With CCSD(T)//ωB97X-D3(BJ), we obtain for gas-phase OH⁺ formation via e⁻ + HfCl(OH)2 → HfCl(OH) + OH⁺ + 2e⁻ (remark: not checked against measurements; the spin-orbit correction may lower a closed shell slightly too much) a thermochemical reaction threshold ΔE(0 K) of 18.38 eV.
Calculations on the gas-phase dissociative ionization e⁻ + Nb(O)Me3 → NbMe3⁺ + O + 2 e⁻ with PBE0-D3(BJ)//ωB97X-D3(BJ) (remark: not checked against measurements) yield a thermochemical reaction threshold ΔE(0 K) of 14.21 eV.
Calculations on the gas-phase dissociative electron attachment e⁻ + BH2(CF3) → BH2 + CF3⁻ with CCSD(T)//ωB97X-D3(BJ) (remark: not checked against measurements) yield a thermochemical reaction threshold ΔE(0 K) of 2.65 eV.
Calculations on the gas-phase EI fragmentation SOF3 + e⁻ → [SF3]⁺ + O + 2e⁻ with PBE0-D3(BJ)//ωB97X-D3(BJ) (remark: not checked against measurements) yield a thermochemical reaction threshold ΔE(0 K) of 12.46 eV.
With ωB97M-V//ωB97X-D3(BJ), we obtain for the gas-phase EI fragmentation HfFCl3 + e⁻ → [HfFCl2]⁺ + Cl + 2e⁻ (remark: not checked against measurements) a thermochemical reaction threshold ΔE(0 K) of 13.11 eV.
Calculations on the electron-induced breakup of a free Zr(OH) molecule into atomic zirconium, the OH⁺ cation and 2 outgoing electrons with ωB97M-V//ωB97X-D3(BJ) (remark: not checked against measurements; an atom's spin-orbit lowering may be too small) yield a thermochemical reaction threshold ΔE(0 K) of 18.16 eV.
With CCSD(T)//ωB97X-D3(BJ), we obtain for the electron-induced dipolar dissociation of gaseous SbF3 into F⁻ and SbF2⁺ (remark: not checked against measurements) a thermochemical reaction threshold ΔE(0 K) of 10.30 eV.
With PBE0-D3(BJ)//ωB97X-D3(BJ), we obtain for the electron-induced dipolar dissociation of gaseous SiH2(NH2)2 into SiH2(NH2)⁺ and NH2⁻ (remark: not checked against measurements) a thermochemical reaction threshold ΔE(0 K) of 10.61 eV.
Calculations on the gas-phase EI fragmentation HfOI + e⁻ → [HfO]⁺ + I + 2e⁻ with CCSD(T)//ωB97X-D3(BJ) (remark: not checked against measurements) yield a thermochemical reaction threshold ΔE(0 K) of 10.48 eV.
With CCSD(T)//ωB97X-D3(BJ), we obtain for the gas-phase dissociative ionization e⁻ + AsH2Et → AsHEt + H⁺ + 2 e⁻ (remark: not checked against measurements) a thermochemical reaction threshold ΔE(0 K) of 16.71 eV.
With r²SCAN-D4//ωB97X-D3(BJ), we obtain for electron-induced ion-pair dissociation of gaseous C2Cl4 into CCl2⁺ and CCl2⁻ (parent molecule: tetrachloroethylene) (remark: not checked against measurements) a thermochemical reaction threshold ΔE(0 K) of 12.01 eV.
With PBE0-D3(BJ)//ωB97X-D3(BJ), we obtain for electron-induced dipolar dissociation (DD) of an isolated Ti(NH3) molecule into [NH3]⁺ and Ti⁻ (remark: not checked against measurements) a thermochemical reaction threshold ΔE(0 K) of 10.42 eV.
With ωB97M-V//ωB97X-D3(BJ), we obtain for dissociative electron capture by AsH(OH) in the gas phase giving AsH + OH⁻ (remark: not checked against measurements) a thermochemical reaction threshold ΔE(0 K) of 1.56 eV.
Calculations on the electron-attachment-induced cleavage of vapor-phase SiH3(OCH2CF3) into neutral SiH2(OCH2CF3) and the atomic hydrogen anion with CCSD(T)//ωB97X-D3(BJ) (remark: not checked against measurements) yield a thermochemical reaction threshold ΔE(0 K) of 3.23 eV.
Calculations on the gas-phase dissociative electron attachment e⁻ + In(tBu)2 → In(tBu)⁻ + tBu with r²SCAN-D4//ωB97X-D3(BJ) (remark: not checked against measurements) yield a thermochemical reaction threshold ΔE(0 K) of 0.17 eV.
With B2GP-PLYP-D3(BJ)//ωB97X-D3(BJ), we obtain for the gas-phase dissociative ionization e⁻ + MoMe(CO)3 → Mo(CO)3⁺ + CH3 + 2 e⁻ (remark: not checked against measurements) a thermochemical reaction threshold ΔE(0 K) of 9.78 eV.
With B2GP-PLYP-D3(BJ)//ωB97X-D3(BJ), we obtain for the gas-phase dissociative electron attachment e⁻ + tBuF → CH3CFCH3 + CH3⁻ (parent molecule: tert-butyl fluoride) (remark: not checked against measurements) a thermochemical reaction threshold ΔE(0 K) of 3.75 eV.
With r²SCAN-D4//ωB97X-D3(BJ), we obtain for the gas-phase dissociative ionization e⁻ + MoCp(allyl)(CO)2 → MoCp(CO)2⁺ + allyl + 2 e⁻ (remark: not checked against measurements; a ground state's spin is unsure) a thermochemical reaction threshold ΔE(0 K) of 10.21 eV.
With B2GP-PLYP-D3(BJ)//ωB97X-D3(BJ), we obtain for the gas-phase dissociative electron attachment e⁻ + MnBr(CO)5 → MnBr(CO)4⁻ + CO (remark: not checked against measurements; spin-contaminated) a thermochemical reaction threshold ΔE(0 K) of -0.64 eV.
Calculations on the appearance of O⁺ from gaseous HfOBr2 under electron impact (co-products: HfBr2 + 2 e⁻) with ωB97M-V//ωB97X-D3(BJ) (remark: not checked against measurements; spin-contaminated) yield a thermochemical reaction threshold ΔE(0 K) of 20.95 eV.
With r²SCAN-D4//ωB97X-D3(BJ), we obtain for the gas-phase dissociative ionization e⁻ + TiCl3(OSiMe3) → TiCl2(OSiMe3) + Cl⁺ + 2 e⁻ (remark: not checked against measurements) a thermochemical reaction threshold ΔE(0 K) of 17.32 eV.
Calculations on the gas-phase ion-pair formation e⁻ + AlF2Cl → AlFCl⁺ + F⁻ + e⁻ with B2GP-PLYP-D3(BJ)//ωB97X-D3(BJ) (remark: not checked against measurements) yield a thermochemical reaction threshold ΔE(0 K) of 11.41 eV.
With PBE0-D3(BJ)//ωB97X-D3(BJ), we obtain for dissociative electron capture by GeF(OH)2 in the gas phase giving GeF(OH) + OH⁻ (remark: not checked against measurements) a thermochemical reaction threshold ΔE(0 K) of 0.41 eV.
With ωB97M-V//ωB97X-D3(BJ), we obtain for the electron-induced dipolar dissociation of gaseous InH(OH) into H⁻ and In(OH)⁺ (remark: not checked against measurements) a thermochemical reaction threshold ΔE(0 K) of 9.24 eV.
Calculations on the gas-phase EI fragmentation TiOCl + e⁻ → [TiO]⁺ + Cl + 2e⁻ with PBE0-D3(BJ)//ωB97X-D3(BJ) (remark: not checked against measurements) yield a thermochemical reaction threshold ΔE(0 K) of 11.48 eV.
With B2GP-PLYP-D3(BJ)//ωB97X-D3(BJ), we obtain for the gas-phase dissociative ionization e⁻ + SnH3(OMe) → SnH3 + OCH3⁺ (rearranged) + 2 e⁻ (remark: not checked against measurements) a thermochemical reaction threshold ΔE(0 K) of 10.48 eV.
Calculations on the appearance of F⁺ from gaseous SiH2FCl under electron impact (co-products: SiH2Cl + 2 e⁻) with CCSD(T)//ωB97X-D3(BJ) (remark: not checked against measurements) yield a thermochemical reaction threshold ΔE(0 K) of 23.95 eV.
With r²SCAN-D4//ωB97X-D3(BJ), we obtain for the gas-phase ion-pair formation e⁻ + ZnMe2(thf) → ZnMe(thf)⁺ + CH3⁻ + e⁻ (thf: tetrahydrofuran) (remark: not checked against measurements) a thermochemical reaction threshold ΔE(0 K) of 8.06 eV.
With ωB97M-V//ωB97X-D3(BJ), we obtain for the gas-phase dissociative ionization e⁻ + HfCp2Br2 → HfCp2Br⁺ + Br + 2 e⁻ (remark: not checked against measurements) a thermochemical reaction threshold ΔE(0 K) of 9.80 eV.
Calculations on the gas-phase EI fragmentation SiClI3 + e⁻ → [SiI3]⁺ + Cl + 2e⁻ with ωB97M-V//ωB97X-D3(BJ) (remark: not checked against measurements) yield a thermochemical reaction threshold ΔE(0 K) of 11.58 eV.
With ωB97M-V//ωB97X-D3(BJ), we obtain for the gas-phase dissociative electron attachment e⁻ + SiMeBr2 → SiBr2⁻ + CH3 (remark: not checked against measurements) a thermochemical reaction threshold ΔE(0 K) of 0.60 eV.
Calculations on the gas-phase dissociative ionization e⁻ + Ni(acac) → Ni + acac⁺ (rearranged) + 2 e⁻ (acac: acetylacetonato) with ωB97M-V//ωB97X-D3(BJ) (remark: not checked against measurements) yield a thermochemical reaction threshold ΔE(0 K) of 12.32 eV.